DFT results

Formula; System; Functional; Remark; Zr-O bond length (min) [angstrom]; Longest Zr–O bond [angstrom]; Surface–adsorbate Zr–O bond length [angstrom]
ZrO2(-111) (monoclinic, hydroxylated, bridging OH at 4.5 nm⁻²); "surface Zr atom (bonded to 6 O, and to O of the adsorbate; 1.3 Å below the adsorbate-free surface's top heavy atom) beside the adsorbed product of the step O-HfCl3* + H2O → O-HfCl2(OH)* + HCl (earlier: HfCl4 binds at O-H and loses Cl as HCl), coverage 0.75 per nm²"; r2SCAN+rVV10; the product may have lower forms; 2.08; 2.43; 2.18